With HSE, we obtain for an Au interstitial defect in wurtzite GaN (space group P63mc, no. 186) (overall spin moment 0 μB when the defect charge is +1, 1 μB when it is 0, metastable arrangement when it is +1) a mass-weighted displacement ΔQ between the charge states (+1/0) of 5.67 amu^½ Å and a largest displacement of an atom between the charge states (+1/0) of 0.62 Å. With HISS, we obtain for a S-on-O substitution in monoclinic HfO2 (space group P21/c, no. 14) (O site with 3 Hf ligands, mean bond length 2.08 Å, net spin moment 1 μB when the charge is +5 and 0 μB when it is +4) (remark: it has rearranged away from the named sites; one charge is never the lowest (negative U); the same atoms are lower as another defect; an unsure charge correction) a mass-weighted displacement ΔQ between the charge states (+5/+4) of 4.59 amu^½ Å and a largest displacement of an atom between the charge states (+5/+4) of 0.39 Å.